Simulation summary

According to rSCAN, Ga1 In1 O3 (R3c) (remark: doubtful: it includes the strain energy of another functional's geometry) has a mixing energy relative to In$_{2}$O$_{3}$ and Ga$_{2}$O$_{3}$ in the R-3c structure of 21.17 meV per atom.